Computed values

[r2SCAN] amorphous Ga2O3, Ga atom (bonded to 4 O; 3.59 Å from the defect) at an O vacancy (charge 0; the missing O was bonded to 3 Ga; nearest metals Ga at 1.4 Å, Ga at 1.5 Å, Ga at 2.3 Å, Ga at 3.2 Å and Ga at 3.6 Å) (remark: not checked against measurements; a learned potential made the glass; with the core hole its sign may differ): initial-state Ga 1s binding-energy shift (relative to its element's mean in the defect-free film) = -0.58 eV, initial-state Ga 1s binding-energy shift (relative to the same atom without the defect) = -0.25 eV
[RPBE] gallium mononitride (space group P6_3mc), WZ, (11-22)[11-2-3] shear loading, other σij = 0: true shear stress (at 21% shear strain) = 19.5 GPa, true shear stress (at 24.5% shear strain) = 20.1 GPa, true shear stress (at 26.2% shear strain) = 20.0 GPa, true shear stress (at 28% shear strain) = 18.7 GPa